Calculated properties

r²SCAN gives a (331)-oriented Tl2Ir2O7 pyrochlore surface a surface energy σ of 1.27 J m-2.

r2SCAN+rVV10 predicts that a (001)-oriented ScInS3 surface in P2_1/m, no. 11 has a surface energy σ of 0.14 J m-2.

r²SCAN predicts that the (103) surface of AgCuCdSiS4 in I-4 has a surface energy σ of 0.49 J m-2.

r²SCAN predicts that a (110)-oriented Zr8C3N2 surface in C2/m, no. 12 has a surface energy σ of 2.16 J m-2.

r²SCAN gives a (210)-oriented IrPS surface in P2_13, no. 198 a surface energy σ of 2.03 J m-2.

r²SCAN predicts that the (100) surface of In3Al5O12 in Ia-3d has a surface energy σ of 1.64 J m-2.

r²SCAN gives the (11-20) surface of Sr3Sb2O8 in R-3m a surface energy σ of 0.69 J m-2.

r²SCAN gives a (010)-oriented Ca2HfO4 surface in Pbca, no. 61 a surface energy σ of 1.20 J m-2.

r²SCAN gives the (11-20) surface of CaCu3MnRu3O12 in R-3 a surface energy σ of 1.47 J m-2.

r²SCAN gives a (010)-oriented Cs10SbAsS8Cl4 surface in Imm2, no. 44 a surface energy σ of 0.17 J m-2.

r²SCAN gives a (10-10)-oriented Zr9O2N4 surface in P-3c1, no. 165 a surface energy σ of 2.05 J m-2.

r²SCAN gives a (001)-oriented WMnB2 surface in Amm2, no. 38 a surface energy σ of 3.20 J m-2.

r2SCAN+rVV10 gives a (011)-oriented Cu2SnTe2Se surface in Imm2, no. 44 a surface energy σ of 0.50 J m-2.

r2SCAN+rVV10 gives a (01-15)-oriented LiNbO3-type PbZnO3 surface a surface energy σ of 1.45 J m-2.

r²SCAN predicts that a (110)-oriented antiperovskite Sc3AlC surface in Pm-3m, no. 221 has a surface energy σ of 1.86 J m-2.

r²SCAN gives a (112)-oriented Ag2TeO4 surface in C2/c, no. 15 (remark: perhaps lowered by a distortion) a surface energy σ of 0.66 J m-2.